First-principles data

* [Cu(C4H4O5)(H2O)5]⁰(aq), octahedral, doublet, ligand bound by 1 carboxyl O, protonated at alcohol O; ligand, in any protonation state: L-malate: ωB97M-V/SMD//B3LYP-D4 with no outer waters HOMO eigenvalue -9.866 eV, LUMO energy level (E_LUMO, potentially a diffuse state) -0.633 eV, solvation free energy (continuum model) -232.3 kJ mol⁻¹, molecular electric dipole moment 19.57 D
* [HfCl3(OH)(H2O)2]⁰(aq), octahedral coordination, spin singlet: ωB97M-V/SMD//B3LYP-D4 with no outer waters HOMO eigenvalue -10.471 eV, LUMO energy level (E_LUMO, potentially a diffuse state) 0.496 eV, solvation free energy (continuum model) -116.6 kJ mol⁻¹, molecular electric dipole moment 9.79 D
* monoanion [Fe(C10H12N2O8)(H2O)]⁻ in water solution, pentagonal bipyramidal, sextet, ligand bound by 2 amine N and 4 carboxyl O; ligand, in any protonation state: ethylenediaminetetraacetate: ωB97M-V/SMD//B3LYP-D4 with no outer waters (remark: a ligand is largely a radical, so the oxidation state is only formal) HOMO eigenvalue -9.477 eV, LUMO energy level (E_LUMO, potentially a diffuse state) -0.716 eV, solvation free energy (continuum model) -322.2 kJ mol⁻¹, μ (center-of-mass origin) 11.55 D
* monoanion [MnCl3(H2O)2]⁻ in water solution, trigonal bipyramidal, sextet: ωB97M-V/SMD//B3LYP-D4 with no outer waters HOMO eigenvalue -9.056 eV, LUMO energy level (E_LUMO, potentially a diffuse state) 0.592 eV, solvation free energy (continuum model) -250.5 kJ mol⁻¹, μ (center-of-mass origin) 4.95 D
* aqueous [MoO2(C6H5O7)(OH)]²⁻, distorted octahedral, singlet, ligand bound by 1 alcohol O and 2 carboxyl O, protonated at carboxyl O; ligand, in any protonation state: citrate: ωB97M-V/SMD//B3LYP-D4 with no outer waters HOMO eigenvalue -9.805 eV, LUMO energy level (E_LUMO, potentially a diffuse state) 0.513 eV, solvation free energy (continuum model) -704.0 kJ mol⁻¹, μ (center-of-mass origin) 3.68 D
* complex ion [Ir(NH3)2(H2O)4]⁴⁺ dissolved in water, S = 1/2 state in an octahedral environment: ωB97M-V/SMD//B3LYP-D4 with no outer waters HOMO eigenvalue -12.660 eV, LUMO energy level (E_LUMO, potentially a diffuse state) -4.184 eV, solvation free energy (continuum model) -3414.5 kJ mol⁻¹, μ (center-of-mass origin) 3.05 D
* aqueous [SbCl(OH)3]⁻, seesaw, singlet: ωB97M-V/SMD//B3LYP-D4 with no outer waters HOMO eigenvalue -9.028 eV, LUMO energy level (E_LUMO, potentially a diffuse state) 0.942 eV, solvation free energy (continuum model) -248.0 kJ mol⁻¹, μ (center-of-mass origin) 3.79 D
* aqueous species Cu(C2H4NO2)(H2O)3⁺, square pyramidal, doublet, ligand bound by 1 O on N and 1 carbonyl O, protonated at amide N; ligand, in any protonation state: acetohydroxamate: ωB97M-V/SMD//B3LYP-D4 with no outer waters HOMO eigenvalue -9.008 eV, LUMO energy level (E_LUMO, potentially a diffuse state) -0.591 eV, solvation free energy (continuum model) -296.7 kJ mol⁻¹, μ (center-of-mass origin) 5.50 D
* aqueous [Fe(C3H2O4)(OH)(H2O)3], octahedral, sextet, ligand bound by 2 carboxyl O; ligand, in any protonation state: malonate: ωB97M-V/SMD//B3LYP-D4 with no outer waters HOMO eigenvalue -10.003 eV, LUMO energy level (E_LUMO, potentially a diffuse state) -0.880 eV, solvation free energy (continuum model) -278.6 kJ mol⁻¹, molecular electric dipole moment 23.26 D
* [Ta(CH3O3S)(OH)4(H2O)]⁰(aq), distorted octahedral, singlet, ligand bound by 1 sulfuryl O; ligand, in any protonation state: methanesulfonate: ωB97M-V/SMD//B3LYP-D4 with no outer waters HOMO eigenvalue -10.862 eV, LUMO energy level (E_LUMO, potentially a diffuse state) 0.648 eV, solvation free energy (continuum model) -169.5 kJ mol⁻¹, molecular electric dipole moment 12.65 D
* aqueous species Mn(NH3)4(H2O)2³⁺, octahedral geometry, quintet state: ωB97M-V/SMD//B3LYP-D4 with no outer waters HOMO eigenvalue -11.078 eV, LUMO energy level (E_LUMO, potentially a diffuse state) -1.785 eV, solvation free energy (continuum model) -1847.3 kJ mol⁻¹, μ (center-of-mass origin) 1.39 D
* aqueous [Si(C2H3O2)2(OH)3]⁻, trigonal bipyramidal, singlet, ligand bound by 2 carboxyl O; ligand, in any protonation state: acetate: ωB97M-V/SMD//B3LYP-D4 with no outer waters HOMO eigenvalue -10.194 eV, LUMO energy level (E_LUMO, potentially a diffuse state) 0.820 eV, solvation free energy (continuum model) -251.9 kJ mol⁻¹, μ (center-of-mass origin) 3.63 D
* aqueous species Co(OH)2(H2O)4⁺, octahedral coordination, spin singlet: ωB97M-V/SMD//B3LYP-D4 with no outer waters HOMO eigenvalue -10.299 eV, LUMO energy level (E_LUMO, potentially a diffuse state) 0.057 eV, solvation free energy (continuum model) -339.8 kJ mol⁻¹, μ (center-of-mass origin) 2.47 D
* aqueous [TiCl3(OH)(H2O)2], distorted octahedral, singlet: ωB97M-V/SMD//B3LYP-D4 with no outer waters HOMO eigenvalue -10.396 eV, LUMO energy level (E_LUMO, potentially a diffuse state) -1.041 eV, solvation free energy (continuum model) -110.0 kJ mol⁻¹, molecular electric dipole moment 11.37 D
* aqueous [GaF6]³⁻, octahedral, singlet: ωB97M-V/SMD//B3LYP-D4 with no outer waters HOMO eigenvalue -10.710 eV, LUMO energy level (E_LUMO, potentially a diffuse state) 0.979 eV, solvation free energy (continuum model) -1919.2 kJ mol⁻¹, μ (center-of-mass origin) 0.01 D
* aqueous [Hf(C6H4O2)(OH)4]²⁻, octahedral, singlet, ligand bound by 2 phenolic O; ligand, in any protonation state: catecholate: ωB97M-V/SMD//B3LYP-D4 with no outer waters HOMO eigenvalue -7.249 eV, LUMO energy level (E_LUMO, potentially a diffuse state) 0.909 eV, solvation free energy (continuum model) -805.2 kJ mol⁻¹, μ (center-of-mass origin) 5.55 D
* [Zr(C2H3O2)2(OH)2(H2O)]⁰(aq), distorted pentagonal bipyramidal, singlet, ligand bound by 4 carboxyl O; ligand, in any protonation state: acetate: ωB97M-V/SMD//B3LYP-D4 with no outer waters HOMO eigenvalue -10.913 eV, LUMO energy level (E_LUMO, potentially a diffuse state) 0.659 eV, solvation free energy (continuum model) -114.7 kJ mol⁻¹, molecular electric dipole moment 6.20 D
* aqueous species Ru(HO2)2(H2O)4²⁺, octahedral, singlet, ligand bound by 2 O, protonated at O ×2; ligand, in any protonation state: peroxide: ωB97M-V/SMD//B3LYP-D4 with no outer waters HOMO eigenvalue -10.334 eV, LUMO energy level (E_LUMO, potentially a diffuse state) -2.335 eV, solvation free energy (continuum model) -962.2 kJ mol⁻¹, μ (center-of-mass origin) 10.99 D
* aqueous [Ru(C2H8N2)(H2O)4]³⁺, octahedral, doublet, ligand bound by 2 amine N; ligand, in any protonation state: ethylenediamine: ωB97M-V/SMD//B3LYP-D4 with no outer waters HOMO eigenvalue -10.530 eV, LUMO energy level (E_LUMO, potentially a diffuse state) -1.509 eV, solvation free energy (continuum model) -1859.4 kJ mol⁻¹, μ (center-of-mass origin) 2.94 D
* aqueous species Fe(C2HO4)(H2O)5²⁺, octahedral, sextet, ligand bound by 1 carboxyl O, protonated at carboxyl O; ligand, in any protonation state: oxalate: ωB97M-V/SMD//B3LYP-D4 with no outer waters HOMO eigenvalue -10.773 eV, LUMO energy level (E_LUMO, potentially a diffuse state) -2.204 eV, solvation free energy (continuum model) -997.9 kJ mol⁻¹, μ (center-of-mass origin) 22.48 D
* monoanion [In(C2H5O7P2)(OH)(H2O)3]⁻ in water solution, octahedral, singlet, ligand bound by 2 phosphoryl O, protonated at alcohol O and phosphoryl O; ligand, in any protonation state: 1-hydroxyethane-1,1-diphosphonate: ωB97M-V/SMD//B3LYP-D4 with no outer waters HOMO eigenvalue -9.473 eV, LUMO energy level (E_LUMO, potentially a diffuse state) 0.328 eV, solvation free energy (continuum model) -381.7 kJ mol⁻¹, μ (center-of-mass origin) 14.38 D
* C3H4NS⁺(aq), singlet; ligand, in any protonation state: thiazole: ωB97M-V/SMD//B3LYP-D4 with no outer waters HOMO eigenvalue -10.525 eV, LUMO energy level (E_LUMO, potentially a diffuse state) 0.057 eV, solvation free energy (continuum model) -249.9 kJ mol⁻¹, μ (center-of-mass origin) 4.07 D
* [Ir(OH)4(H2O)2]⁰(aq), S = 1/2 state in an octahedral environment: ωB97M-V/SMD//B3LYP-D4 with no outer waters HOMO eigenvalue -9.071 eV, LUMO energy level (E_LUMO, potentially a diffuse state) -0.958 eV, solvation free energy (continuum model) -165.7 kJ mol⁻¹, molecular electric dipole moment 6.54 D
* monoanion [Sn(C6H5O7)(H2O)]⁻ in water solution, distorted seesaw, singlet, ligand bound by 1 alcohol O and 2 carboxyl O, protonated at carboxyl O; ligand, in any protonation state: citrate: ωB97M-V/SMD//B3LYP-D4 with no outer waters HOMO eigenvalue -9.392 eV, LUMO energy level (E_LUMO, potentially a diffuse state) 0.714 eV, solvation free energy (continuum model) -284.3 kJ mol⁻¹, μ (center-of-mass origin) 14.09 D